- ordered AlP0.25As0.75 [P-4m2], +3% (001) biaxial strain: r2SCAN a 4.097 angstrom, unit-cell parameter c 10.91 angstrom, density 3.298 g/cm^3, nearest-neighbor distance averaged over all atoms 2.454 angstrom, minimum distance from As to its nearest neighbors 2.473 angstrom, largest As–ligand distance in the first coordination shell 2.476 angstrom
- hexagonal close-packed titanium, strained +1.5% in shear between [11-20] and [1-100]: SCAN density of electronic states g(E) within roughly 0.2 eV on either side of the Fermi level 0.962 states/eV per atom, mean Fermi velocity ⟨v_F⟩ 3.070 10⁵ m/s, strain-induced change in total energy 0.678 meV/atom, τ 0.835 GPa
- Hg3Ga3TeSe2I3 [P31m]: r²SCAN+D3(BJ) directional harmonic mean hole mass ⟨1/m_h*⟩⁻¹ 0.332 m_0, highest Γ-point phonon frequency of the simulation cell 260.7 cm⁻¹, HgGaTeI–HgGaSeI mixing energy (P3m1 endmembers as reference) -0.708 meV/atom
- YInCu2O4 [R-3m], SL with (m, n) = (1, 1): SG4 electron effective mass m* 0.48 m_0
- IrCuPt4 [I422], on the lattice of IrCuAl4: MS-PBEl density of electronic states g(E) within roughly 0.2 eV on either side of the Fermi level 1.145 states/eV per atom
- Y2AlInI8 [P-1]: LDA formation energy -1.4 eV atom⁻¹
- Al2B [P-3m1]: HSE06 atomic volume 13 A^3/atom
- RaNaSF [P4/nmm]: HISS atomic volume 24 A^3/atom
- Co4N [Pm-3m]: PBEsol+SOC magnetization M 1.2 μB/atom
- SrMg2Bi2 [P-3m1]: HSE06 atomic volume 32 A^3/atom
- LuAuOS [Cmme], using the LaAuOS cell parameters: HSE06 calculated band-gap energy 1.2 eV
- chalcopyrite zinc silicon nitride, under an applied pressure of 10 GPa: evGW0@PBEsol calculated band-gap energy 4.8 eV
- IGZO [R3m], -1.5% strain applied along the [1-100] axis: HSE06 calculated band-gap energy 3.0 eV; vs measured: unstrained InGaZnO4 (R-3m): band gap 3.5 eV (single crystal)
- WMoSi4 [P4/mmm]: rMS-RPBEl atomic volume 13 A^3/atom
- Ta2WAl3 [R-3m]: SevenNet-l3i5 (machine-learned potential) elastic stiffness coefficient c44 75.75 GPa, Poisson's ratio (Voigt–Reuss–Hill average) 0.306, speed of sound (longitudinal, polycrystalline) 5.058 km/s, polycrystalline shear wave velocity 2.672 km/s, Debye temperature Θ_D from the average sound velocity 350.9 K
- AgVGe [P4/nmm]: SevenNet-l3i5 (machine-learned potential) elastic stiffness coefficient c44 16.18 GPa, Poisson's ratio (Voigt–Reuss–Hill average) 0.417